Simulation summary

With r²SCAN, we obtain for C on Si's site next to Ge on Si's site in alpha-quartz SiO2 in P3221 (charge 0, C1 symmetry, local vibrational mode: the 4th highest of 5, in a phonon gap) (remark: its lab check passed, but had no case like this) a ¹²C→¹³C isotope shift of the harmonic frequency for the defect's C atom of -9.7 cm^-1.
Calculations on an oxygen self-interstitial neighboring an oxygen self-interstitial in monoclinic hafnium dioxide in No. 14 (charge +1, at a 3-fold site of O, C1 symmetry, local vibrational mode: the highest of 2) with r²SCAN (remark: its lab check passed, but had no case like this) yield a harmonic wavenumber shift Δν̃ of the doubly ¹⁸O-labeled defect relative to the ¹⁶O/¹⁶O defect of -23.7 cm^-1.